Simulation summary

crystal  symmetry  system  method  remark  result
CsBaF3  R3c  -  optB86b-vdW  -  average volume per atom 24.4 A^3/atom
trigonal AlGa2P2As  P-3m1  at 1.5 GPa  DFT (PBEsol)  -  lowest optical phonon frequency at Γ (imaginary shown as negative) 75.16 cm-1
tetragonal SnInMn2  P4/mmm  -  HSE06 hybrid DFT  not the ground state; doubtful; without LO-TO splitting  highest-frequency Γ mode without LO–TO splitting 163 cm-1
tetragonal Mg2K2AsP  P4mm  1 + 1 superlattice  r2SCAN meta-GGA  -  ΔEf -0.83 eV/atom
trigonal BeMgPH  P3m1  -  HSE06 hybrid DFT  -  ΔEf -0.38 eV/atom
MoSnPtS6  Cm  -  HSE06 hybrid DFT  doubtful  calculated smallest valence-to-conduction band gap at the same k-point 0.411 eV
orthorhombic Sn2InPtBa  Imm2  -0.8% biaxial strain in the (001) plane  SG4  -  density of states within about 0.2 eV of the Fermi energy 0.388 states/eV per atom; strain energy per atom 1.085 meV atom⁻¹; direction-averaged in-plane stress σip (positive for tension) -0.752 GPa
SrAlSn  P-6m2  -  PET-OMat-S (machine-learned potential)  -  bulk modulus B0 42 GPa